Computed values

When tetrakis(dimethylamido)hafnium adsorbed on a full inhibitor layer of C6H6 (bound by C6H6 → C6H5* + ½ H2; 2.7 per nm²) on clean W(110) (A = 1.48 nm² per cell) is calculated with transition-state theory on rev-vdW-DF2//r2SCAN+rVV10 (remark: not checked against measurements; with estimated vibrations), the activation energy for molecular desorption from the Arrhenius equation at 250 °C is 0.68 eV, the log10 of the rate constant for non-dissociative desorption in s⁻¹ at 150 °C is 11.0 and the log10 of the rate constant for non-dissociative desorption in s⁻¹ at 250 °C is 12.6.
When an O atom (bonded to 3 Al at 1.95 to 2.02 Å and 2 Mo at 2.41 to 2.50 Å; 2.7 Å from the defect's centre; 2.2 Å into the amorphous Al2O3 from the electrode's outer plane) at an O vacancy (1.2 Å outside the electrode's outer plane) in a stack of amorphous Al2O3 between Mo(110) electrodes with 6.2 more O per nm² is calculated with LAK ΔSCF on r2SCAN geometries (remark: atoms' shifts narrowly missed their lab check; one small model of the interface; the stack has a lower, rebuilt form; the oxide's binding energies are probably too high), the O 1s XPS peak position in binding energy (E<sub>F</sub> = 0, calibrated to one measured peak) is 530.48 eV.
When V_O defect in amorphous In-Ga oxide, In/Ga = 1/2 (Fermi energy at E<sub>C</sub>, chemical potential set by ½O<sub>2</sub>) is calculated with HISS (remark: a learned potential made the glass; not checked against measurements), the sample-to-sample standard deviation of the lowest-energy-site formation energy, charge state +2 is 0.36 eV and the sample-to-sample standard deviation of the lowest-energy-site formation energy, charge state 0 is 0.22 eV.
We ran r2SCAN+rVV10 on HfI4 adsorbed on a full inhibitor layer of (dimethylamino)trimethylsilane (bound by SiMe3(NMe2) + H* → SiC3H9* + C2H7N; 2.5 per nm²) on a-HfO<sub>2</sub> (6.7 OH/nm²) (A = 1.19 nm² per cell) (remark: not checked against measurements; one patch of a glass that a learned potential made) and found that its molecular ΔE<sub>ads</sub> (negative for binding) is -0.94 eV.
When Cl<sub>O</sub> in magnesium oxide (MgO) (1×10²⁰ cm⁻³ of defects in the +1 charge state, neglecting phonon-carrier scattering) is calculated with r2SCAN + T-matrix and Boltzmann transport (remark: this method missed its lab check on dopants that give free carriers; the defect's scattering is probably a little low), the κ<sub>L</sub> (300 K, defect IFC perturbation only) is 43.9 W/m-K.
When an O atom (bonded to 1 Ga and 2 Zn; to 1 In, 1 Ga and 2 Zn without the defect; 2.88 Å from the defect) at an O vacancy holding one H (charge -1; as H on metal; the missing O was bonded to 2 In and 2 Zn; nearest metals In at 1.7 Å, Zn at 1.9 Å, Zn at 2.0 Å, Zn at 2.6 Å and Zn at 3.3 Å) in a-InGaZnO (In:Ga:Zn = 1:1:2) is calculated with r2SCAN meta-GGA (remark: such values missed their lab check; a learned potential made the glass; it may ionize in a larger cell; metals trap two of the electrons, and in HSE06 such forms are almost never as stable as charge +1; includes a lasting rearrangement of the glass), the NQCC C_Q for ¹⁷O is -3.75 MHz and the electric-field-gradient (EFG) asymmetry η is 0.61.
We ran ωB97M-V//ωB97X-D3(BJ) on gaseous MoCl4Br⁻ (triplet, anion of: bromotetrachloromolybdenum) (remark: the singlet is spin-contaminated, so the true gap is probably about twice this) and found that its ΔE<sub>elec</sub>(singlet − triplet) is 0.36 eV.
We ran r2SCAN+rVV10 on the perovskite compound SrTiO<sub>3</sub> ((110) film coherently strained to SrMoO<sub>3</sub>, space group P1, pseudocubic axes with a ≤ b) (remark: not checked against measurements; its symmetry isn't settled; omits the quantum motion that keeps real SrTiO3 non-polar) and found that its average polar displacement of Ti along a is 0.058 Å, its b component of the average Ti polar displacement is 0.061 Å and its mean Ti polar displacement along the c axis is 0.096 Å.
We ran DFT (PBEsol) on brookite TiO<sub>2</sub> alloyed with Ce on the Ti sublattice (3 Ce per 8 formula units) (one special quasirandom structure, stress-free) (remark: the same calculation in r2SCAN+rVV10 missed its lab check; the brookite cell is partly reconstructed; these methods wrongly put other TiO2 phases below rutile; the brookite cell's phonons weren't tested) and found that its ΔE<sub>tot</sub> w.r.t. the rutile-type phase is -98.9 meV per formula unit.
When Ti<sub>Al</sub> in aluminum arsenide (AlAs) (charge state +1, free-carrier scattering neglected, defect concentration 1 × 10²⁰ cm⁻³, T = 300 K, RTA) is calculated with PBEsol (partly with r2SCAN force constants) + T-matrix and Boltzmann transport (remark: the same calculation in r2SCAN missed its lab check on dopants that give free carriers; the defect's scattering is probably a little low), the phonon frequency at 50% cumulative lattice thermal conductivity is 1.6 THz and the phonon mean-free-path threshold below which 50% of heat conduction occurs is 270 nm.
When the sublimation Sn3(Me)6S3(s) → Sn3(Me)6S3(g) (molecular crystal, space group P21/c, 8 formula units per primitive cell) is calculated with r2SCAN+rVV10//rev-vdW-DF2 (remark: the same calculation in rev-vdW-DF2 missed its lab check on differences between like compounds), the electronic sublimation energy (no vibrational corrections) is 119.7 kJ/mol and the heat of sublimation at 298 K (approximated as static energy − 2RT) is 114.8 kJ/mol.
We ran r2SCAN meta-GGA on Y on Ti's site next to interstitial H in anatase TiO2 [I41/amd] (charge 0, atom: O with 2 Ti at 1.91 to 1.92 Å and 1 Y at 2.24 Å, 2.2 Å from the defect) and found that its QTAIM atomic charge of O in the ground state is -1.19 e and its change in O Bader charge relative to the perfect crystal is -0.03 e.
When a substitutional H on an O site in amorphous indium zinc oxide (In/Zn = 1/1) is calculated with HSE06 (relaxed in HSE06) (remark: a learned potential made the glass; not checked against measurements; in r2SCAN it would probably ionise first at some sites), the site-to-site standard deviation of the minimum single-hop barrier from metal-bound H to a hydroxyl, q = +1 is 0.32 eV.
When an O atom (bonded to 2 In and 2 Zn; 2.64 Å from the defect) at an O vacancy (charge +2; the missing O was bonded to 3 In and 1 Ga; nearest metals Ga at 2.1 Å, In at 2.4 Å, In at 2.4 Å, In at 2.6 Å and In at 3.1 Å) in amorphous InGaZnO<sub>4</sub> with a low mass density of 5.53 g cm⁻³ is calculated with r2SCAN meta-GGA (remark: such values missed their lab check; a learned potential made the glass; the sign means little, as η is near 1), the NQCC C_Q for ¹⁷O is 1.86 MHz and the electric-field-gradient (EFG) asymmetry η is 0.99.
When the gas-phase reaction Mo(OH)6 → Mo(OH)5 + OH is calculated with CCSD(T)//PBE0-D3(BJ) (remark: not checked against measurements), the bond dissociation enthalpy (BDE) at 298 K is 216.0 kJ/mol.
We ran r2SCAN meta-GGA on non-crystalline Ga-Zn oxide with Ga and Zn in a 1:5 molar ratio (remark: a learned potential made the glass; sensitive to soft modes) and found that its ionic part of the static dielectric constant is 7.6.
When 0.463 at.% C-substituted Ge (Fd-3m, impurity density 2.0×10²⁰ cm⁻³) (periodic arrangement of neutral dopant atoms, undoped bulk r2SCAN cell dimensions, without spin-orbit coupling, E<sub>CBM</sub> evaluated at L) is calculated with LAK on r2SCAN geometries (remark: not checked against measurements), the conduction band velocity normalized to the undoped band's at the level one electron per dopant would reach (corrected for the dopant array's band folding) is 0.96, the Bloch character of the unfolded conduction band at the filling level for one electron per dopant atom is 86 %, the relative C weight in conduction-band states at the one-electron-per-dopant filling level is 2.1 % and the percentage contribution of the replaced atom to the undoped conduction band, at the level it would fill to if each dopant gave one electron is 0.5 %.
When polar orthorhombic (Pca21) HfO<sub>2</sub> with Ce on 6.25% of the cation sites ((111)-oriented film at -1% biaxial strain, single Hf<sub>30</sub>Ce<sub>2</sub>O<sub>64</sub> special quasirandom structure) is calculated with DFT (PBEsol) (remark: not checked against measurements), the average clamped static dielectric constant is 23.0, the through-thickness static dielectric constant at fixed strain is 23.8, the one third of the trace of the optical dielectric tensor is 5.32, the static relative permittivity ε<sub>r</sub> along the long axis a at constant strain is 20.4, the clamped static relative permittivity along b is 25.1 and the static dielectric constant along the polar c axis at fixed strain is 23.4.
We ran PBE0-D3(BJ)//ωB97X-D3(BJ) on dissociative attachment (e + YCl → Y + Cl⁻, gas phase) (remark: not checked against measurements; an atom's spin-orbit lowering may be too small) and found that its thermochemical threshold E<sub>th</sub>(0 K) is 1.60 eV.
We ran rev-vdW-DF2 on an ordered monolayer of the phosphonic acid C8H19O3P (R-PO(OH)2 → RPO3H* + ½ H2, R = octyl) on clean Mo(110) (remark: not checked against measurements; a small difference, which magnifies errors) and found that its differential reaction energy per molecule from 3.58 to 4.09 molecules/nm² (negative = favorable) is -3.8 eV and its differential reaction energy per molecule from 4.09 to 4.77 molecules/nm² (negative = favorable) is -4.0 eV.
When cyclo[C(CH<sub>2</sub>CH<sub>3</sub>)(O)CHCHCHCH]* → EtCp* + O* on Co(0001) is calculated with harmonic transition-state theory on optB88-vdW//rev-vdW-DF2 (remark: the same calculation in rev-vdW-DF2 missed its lab check on barriers), the log10 k<sub>f</sub>(200 °C) in s⁻¹ is 10.3, the log10 k<sub>f</sub>(300 °C) in s⁻¹ is 10.8, the log10 k<sub>f</sub>(400 °C) in s⁻¹ is 11.2 and the log10 of the backward rate constant in site⁻¹ s⁻¹ at 300 °C and unit coverages is 0.4.
When monoclinic (P21/c) Hf0.5Zr0.5O2 with Be on 3.12% of the cation sites and compensating vacancies on 1.56% of the O sites (clamped to the polar phase's (001) plane at -2% biaxial strain, in its own lowest orientation, one quasi-random Zr16Hf15BeO63 cell) is calculated with r2SCAN+rVV10, the volumetric mass density is 7.973 g/cm³ and the effective frequency of the polar lattice vibrations is 365 cm^-1.
When B<sub>Si</sub> in zinc-blende Si<sub>0.5</sub>Ge<sub>0.5</sub> [F-43m, cubic] (an ordered alloy, charge -1, atom: Ge with 1 B at 2.14 Å and 3 Si at 2.43 Å, 2.1 Å from the defect) is calculated with HSE06 ΔSCF on r2SCAN geometries (remark: such values missed their lab check; metastable, as the same atoms form a lower defect; one k-point can split like atoms by about 0.3 eV), the Ge 2p binding energy shift with respect to the pristine bulk is -0.38 eV.
When SiN(CH<sub>3</sub>)<sub>2</sub>_ad → N(CH<sub>3</sub>)<sub>2</sub>_ad + Si_ad on Si-terminated Mo<sub>3</sub>Si (110) is calculated with harmonic transition-state theory on r2SCAN+rVV10//rev-vdW-DF2 (remark: the same calculation in rev-vdW-DF2 missed its lab check on barriers), the log10 k<sub>f</sub>(200 °C) in s⁻¹ is 11.2, the log10 k<sub>f</sub>(300 °C) in s⁻¹ is 11.6, the log10 k<sub>f</sub>(400 °C) in s⁻¹ is 11.9 and the log10 of the backward rate constant in site⁻¹ s⁻¹ at 300 °C and unit coverages is 10.5.